Simulation summary

the sublimation 1/2 Mo2Cl10(s) → MoCl5(g), molecular crystal, space group Pnma, 4 formula units per primitive cell
functional: r²SCAN+rVV10//rev-vdW-DF2
remark: the same calculation in rev-vdW-DF2 missed its lab check on differences between like compounds; the crystal's electronic state is unsure
vibrationless sublimation energy Δ_subE at 0 K: 97.8 kJ/mol
enthalpy of sublimation at 298 K: 93.0 kJ/mol

protonolysis reaction MoCl₄ + HN(CH₃)₂ → Mo(N(CH₃)₂)Cl₃ + HCl in the gas phase
functional: transition-state theory with Eckart tunneling on PW6B95-D3(BJ)//ωB97X-D3(BJ)
remark: the same calculation in ωB97M-V missed its lab check on rates
log10 rate constant (cm3 molecule-1 s-1, 100 °C, high-P limit): -19.2
log10 rate constant (cm3 molecule-1 s-1, 200 °C, high-P limit): -18.1
log10 rate constant (cm3 molecule-1 s-1, 300 °C, high-P limit): -17.3
log10 rate constant (cm3 molecule-1 s-1, 400 °C, high-P limit): -16.7

clean (001) surface of monoclinic HfO₂, ordered monolayer of the phosphonic acid C12H11O3P (R-PO(OH)2 → RPO3H* + H*, R = biphenyl-4-yl, H* on a surface anion), 2-molecule cell, 2.53 molecules/nm²
functional: rev-vdW-DF2
remark: this kind of calculation missed its lab check; such changes were mostly too negative; protons moved, so the layer isn't quite the equation's product; includes a rearrangement of the surface
work function shift ΔΦ on coating (vacuum-level step, excluding band bending): -0.97 eV

alpha-quartz silicon(IV) oxide, Li–C complex (Liᵢ–C(Si)), charge -1, atom: Li with 3 O at 1.74 to 2.32 Å, part of the defect
functional: HSE06 ΔSCF on r²SCAN geometries
remark: such values missed their lab check, which had only other elements
ΔE_B(Li 1s) relative to Li_i (q = +1): -4.33 eV

hydroxyl-covered (0001) face of alpha-Al₂O₃ with 15.3 bridged OH groups/nm², band of the Mo-F stretch of F bonded to Mo (2 modes per cell) at the reacting site before the step O-MoF5* + H2O → O-MoF4(OH)* + HF (earlier: MoF6 binds at O-H and loses F as HF), cell covering 1.4 square nanometres
functional: rev-vdW-DF2
average length of the stretching bonds: 1.870 Å

gas-phase dissociative electron attachment e⁻ + SnMe3Cl → SnMe3⁻ + Cl
functional: ωB97M-V//ωB97X-D3(BJ)
remark: not checked against measurements
thermodynamic threshold (T = 0 K): 2.73 eV

cubic calcium difluoride (Fm3̄m, cubic), vacancy–Cl complex (V(F)–Cl(F)), most stable configuration on the diffusion path
functional: HSE06
remark: not checked against measurements
lowest principal elastic dipole moment at charge +1 and E_F = E_v (positive sign: defect expands the lattice): 6.0 eV
middle principal elastic dipole moment at charge +1, Fermi level at VBM (sign convention: positive expands the crystal): 6.4 eV
P_max(q = +1, E_F = E_VBM), largest eigenvalue of the elastic dipole tensor (positive = expansion): 13.2 eV

gaseous CoCl2(OH2), name: aquadichlorocobalt
functional: ωB97M-V//ωB97X-D3(BJ)
energy of the relaxed cation relative to the cation at the neutral geometry: -0.44 eV
ΔE for relaxation of the anion from the neutral geometry to a weakly bound fragment complex: -0.60 eV

RuAl (Pm-3m), step along [011] on the Al-ended (100) surface, unreconstructed, one layer high, from the vicinal (6 -1 1) surface with terraces 12.6 Å wide, lowest-energy edge termination in PBEsol at midway chemical potentials, whose least coordinated atom is Al with 6 neighbours, stoichiometric
functional: r²SCAN+rVV10 on rescaled PBEsol geometries
remark: this method missed its lab check
step energy per repeat unit along the edge: 1448 meV
step formation energy β per unit length: 343.4 meV/Å

interstitial C at the Σ = 51 asymmetric grain boundary (1 4̄ 0)/(1̄0 2̄ 7) (48.9°) in bcc-Mo, MLIP stability rank 1/123 (rank 1 most stable), solute coverage 0.81 atoms/nm²
functional: r²SCAN + Landauer transport
remark: this method missed its lab check on pure metals' clean boundaries
solute-induced increase in specific grain boundary resistance: -0.026 fΩ m²
resistance-area product: 0.993 fΩ m²
R̄ (incident from (1 4̄ 0) grain): 55.7 %
R̄ (incident from (1̄0 2̄ 7) grain): 53.5 %
Landauer G/A: 0.5503 ×10¹⁵ S/m²

the third intermediate in the aqueous cleavage of the Si-O bond of Si(OH)3-OB(OH)3⁻ (a cluster model of borosilicate glass) by HF with H3O⁺, 3 further explicit waters, etchant at 1 mol/L, its parts already together, associative path; at this point: adduct
functional: B3LYP-D4/C-PCM
length of the Si–O bond to the leaving group: 1.860 Å
length of the new Si-F bond: 1.685 Å
angle between the newly formed bond and the leaving-group bond: 175 °

cyclo-CH₂CH₂CH₂CH₂CHCH adsorbed on Ru(101̄5)
functional: RPBE//rev-vdW-DF2
remark: the same calculation in rev-vdW-DF2 missed its lab check
E_ad (negative = bound): -0.61 eV
formation energy ΔE_f with respect to gaseous CH₄ and H₂: 5.41 eV

InGaZnO₄ (R3m) containing 3.1×10²¹ cm⁻³ of Nb_Zn defects (25% of Zn sites), Ga/Zn layer-ordered crystal, periodic neutral dopants, pristine r2SCAN cell, no SOC
functional: TASK on r²SCAN geometries
remark: not checked against measurements; the valence band edge is ill-defined
shift of the lowest majority-spin VBM-derived level upon doping: -2.345 eV
majority-spin VB edge spectral weight in the lowest split component: 8 %
energy shift on doping of the second-lowest component of the split valence band maximum in the majority-spin channel: -1.188 eV
spectral weight of the 2nd-lowest sublevel of the split VB edge for majority spin: 13 %
shift on doping of the third-lowest level into which the valence band edge splits (majority spin): -1.034 eV
spectral weight of the third-lowest level into which the valence band edge splits (majority spin): 12 %

hexagonal gallium mononitride, Ga interstitial, net magnetization 0 μB (q = +3), 1 μB (q = +2)
functional: HSE06
remark: such values missed their lab check
relaxation energy in charge state +3, from the equilibrium geometry of charge state +2: 0.79 eV
Huang–Rhys S of the final charge state +3 after a vertical transition at the geometry of charge state +2: 27
effective phonon frequency ħΩ for charge state +3 in the +3/+2 configuration coordinate diagram: 26 meV
effective phonon frequency ħΩ for charge state +2 in the +3/+2 configuration coordinate diagram: 28 meV
FWHM at 0 K of the luminescence from hole capture by a centre of charge +2: 0.39 eV

amorphous solid Cu₈₀N₂₀, prepared by the melt-quenching technique
functional: PBEsol
remark: some light atoms bonded to each other; partly a metal with trapped N2 molecules; its elements have begun to separate, so it may depend on the cell's size; not fully relaxed; a learned potential made the glass
shortest N–N nearest-neighbor distance: 1.12 Å
shortest d(N–Cu): 1.80 Å
shortest Cu–Cu nearest-neighbor distance: 2.30 Å

Li2PdGa (F-43m)
functional: PBEsol + Boltzmann transport
remark: the same calculation in r2SCAN missed its lab check
phonon-limited electrical resistivity at 295 K: 8.27 uOhm cm
phonon-limited electrical resistivity at 373 K: 10.7 uOhm cm
phonon-limited electrical resistivity at 673 K: 19.9 uOhm cm